At the DFT-r2SCAN level, InGaAlSb3 (Pmm2) shows a harmonic mean of the directional hole effective masses of 0.104 m₀.
At the DFT-PBEsol level, K4H2ClBr (P2/m) (remark: doubtful) shows a harmonic mean of the directional hole effective masses of 3.122 m₀.
At the DFT-PBEsol level, SrScAgS3 (Cmcm) shows a harmonic mean of the directional hole effective masses of 0.518 m₀, a Hill-averaged shear modulus G_H of 29.79 GPa, a modulus of elasticity (Hill average) of 77.14 GPa, a Poisson's ratio (Hill) of 0.295 and a polycrystalline longitudinal sound velocity of 4.758 km/s.
According to PBEsol+D3, BAl3P3As (Pmm2) has a harmonic mean of the directional hole effective masses of 0.309 m₀.
At the DFT-PBEsol level, Bi2ZrO5 (Cmc21) (remark: doubtful) shows a harmonic mean of the directional hole effective masses of 1.588 m₀.
At the DFT-r2SCAN level, KBaSeCl (P4/mmm) (remark: doubtful) shows a harmonic mean of the directional hole effective masses of 0.555 m₀.
According to DFT-r2SCAN, Al2Cu2S2TeSe (Cm) (remark: doubtful) has a harmonic mean of the directional hole effective masses of 0.376 m₀.
According to DFT-PBEsol, AlGa3GeSb2Te (Cm) (remark: doubtful: the gap is so narrow that the bands may be inverted) has a harmonic mean of the directional hole effective masses of 0.172 m₀.
According to DFT (LDA), Ba2CaCl6 (P-62m) has a harmonic mean of the directional hole effective masses of 1.153 m₀.
At the r2SCAN+D3(BJ) level, BiSbS2Br2 (P-1) (remark: doubtful) shows a harmonic mean of the directional hole effective masses of 1.101 m₀.
At the DFT-PBEsol level, In2GaAl2P3Sb2 (Cm) shows a harmonic mean of the directional hole effective masses of 0.275 m₀, an ω_max(Γ) of the simulation cell of 411.4 cm-1 and a mixing enthalpy with respect to Imm2 Ga3Al2P3Sb2 and Imm2 In3Al2P3Sb2 of -1.693 meV per atom.
At the DFT-PBEsol level, Cs2GeCl5Br (I4mm) (remark: doubtful) shows a harmonic mean of the directional hole effective masses of 1.384 m₀.